Calculated properties

* orthorhombic Ba$_{2}$MnBi$_{2}$ [Ibam, No. 72], double counting: following, kelvin: 600: PBEsol+DMFT at 600 K magnetic-ion contribution to the states at the poorer edge of that gap 2 %
* orthorhombic Mg$_{2}$NiO$_{2}$(BO$_{3}$) [Pbam, No. 55], double counting: following, kelvin: 600: PBEsol+DMFT at 600 K magnetic-ion contribution to the states at the poorer edge of that gap 0.0 %
* rhombohedral MnTcO$_{3}$ [R3c, No. 161], double counting: following, kelvin: 600: PBEsol+DMFT at 600 K magnetic-ion contribution to the states at the poorer edge of that gap 68 %
* MnTi3O6 [P1], double counting: following, kelvin: 600: PBEsol+DMFT at 600 K magnetic-ion contribution to the states at the poorer edge of that gap 75 %
* zircon-type TmCrO$_{4}$, double counting: following, kelvin: 600: PBEsol+DMFT at 600 K (remark: 4f levels left out) magnetic-ion contribution to the states at the poorer edge of that gap 0.0 %
* orthorhombic Li$_{2}$CrO$_{3}$ [Ama2, No. 40], double counting: following, kelvin: 600: PBEsol+DMFT at 600 K magnetic-ion contribution to the states at the poorer edge of that gap 67 %
* stannite copper cobalt germanium sulfide: PBEsol+DMFT at 600 K magnetic-ion contribution to the states at the poorer edge of that gap 31 %
* orthorhombic manganese orthovanadate: PBEsol+DMFT at 600 K magnetic-ion contribution to the states at the poorer edge of that gap 1 %
* Ba2FeO4 [Cmce], double counting: following, kelvin: 600: PBEsol+DMFT at 600 K magnetic-ion contribution to the states at the poorer edge of that gap 46 %
* monoclinic Mn$_{3}$Ti$_{3}$O$_{8}$ [P2/c, No. 13], double counting: following, kelvin: 600: PBEsol+DMFT at 600 K magnetic-ion contribution to the states at the poorer edge of that gap 83 %
* rhombohedral Li$_{4}$Mn$_{3}$O$_{8}$ [R$\bar{3}$m, No. 166]: PBEsol+DMFT at 600 K magnetic-ion contribution to the states at the poorer edge of that gap 66 %
* SrLaMnO4 [I4mm], double counting: following, kelvin: 600: PBEsol+DMFT at 600 K magnetic-ion contribution to the states at the poorer edge of that gap 60 %